| compound | space group | system | method | result | measured |
|---|---|---|---|---|---|
| orthorhombic Al2Te3 (aluminium telluride) | Imm2 | on the lattice of Ga2Te3 | CAM-B3LYP | computed VBM–CBM gap 4.20 eV | unstrained Al2Te3 (phase not stated): band gap = 2.5 eV |
| TaV2Ni6Zn3 | Cmmm | - | BEEF-vdW | computed VBM–CBM gap 0.00 eV | - |
| Ru3Ni | Imm2 | - | r2SCAN+rVV10 | density of states within about 0.2 eV of the Fermi energy 1.000 states/eV per atom; average v_F 3.587 10⁵ m/s | - |
| tetragonal CaPtPdGe2 | I-4m2 | - | DFT (PBEsol) | bulk modulus B_0 102 GPa | - |
| tetragonal BaLiSeF | P4/nmm | - | DFT (PBEsol) | c13 33.27 GPa; c33 54.03 GPa; c44 33.30 GPa; ν_VRH 0.253; isotropic aggregate V_P 4.070 km/s; isotropic aggregate V_S 2.341 km/s | - |
| orthorhombic CuPtNi2Al2 | Amm2 | -0.8% uniaxial strain along [001] | HSE06 hybrid DFT | density of states within about 0.2 eV of the Fermi energy 0.284 states/eV per atom; energy relative to the unstrained structure 0.335 meV per atom; σ_uniaxial (tensile > 0) -1.137 GPa | - |
| MgCdZn4Te6 | Cm | - | r2SCAN meta-GGA | mean atomic volume 30.5 Å³ per atom | - |
| W2CrTe4Se2 | P3m1 | spins alternating (0001) planes | r2SCAN+rVV10 | lattice constant a 3.512 angstrom; unit-cell edge length c 20.89 angstrom; density 8.096 g/cm^3; mean nearest-neighbour distance 2.656 angstrom | - |
| monoclinic Pb2Hf2ZrO8 | C2/m | - | HSE06+BSE | reflectance at 589 nm 15.97 %; index of refraction n for 589 nm light 2.331 | - |
| monoclinic Pb3Sn3Se4Te2 | C2/m | - | r2SCAN meta-GGA | computed VBM–CBM gap 0.00 eV | - |
| cubic AlAs (aluminum arsenide) | Pa-3 | - | DFT (PBEsol) | conduction-band effective mass 0.04 m0 | AlAs (F-43m): electron mass = 0.71 m_e (low temperature) |
| Pb5SnSe6 | C2/m | - | HSE06 hybrid DFT | formation enthalpy -0.58 eV/atom | - |
| tetragonal Al7AsSb6 | I-4m2 | - | MACE-MPA-0 (machine-learned potential) | G_Hill 25.58 GPa; polycrystalline Young's modulus (Hill) 66.51 GPa; c11 94.36 GPa; c12 27.83 GPa; c13 44.42 GPa; c33 77.03 GPa | - |
| rhombohedral Cu6Ge | R-3m | - | GFN1-xTB (tight binding) | mean atomic volume 14.5 Å³ per atom | - |
| hexagonal Ru9Ni | P-6m2 | - | PET-OMat-S (machine-learned potential) | c44 135.8 GPa; ν_VRH 0.262; isotropic aggregate V_P 6.441 km/s; isotropic aggregate V_S 3.656 km/s; Debye temperature (elastic) 507.8 K | - |
| monoclinic ordered Mg0.25Zn0.75Se | Cm | - | r2SCAN meta-GGA | directionally averaged hole effective mass (harmonic mean) 0.399 m0 | - |